First-principles data

| crystal | symmetry | system | theory | empty surface state depth below E$_C$ [eV] | scalar surface stress ½ Tr f (positive if tensile) [N/m] |
|---|---|---|---|---|---|
| BaHfV$_2$O$_8$(0001) slab | P$\bar{3}$m1 | terminated by a half-occupied layer of Ba over O | r²SCAN | 0.16 | 0.0 |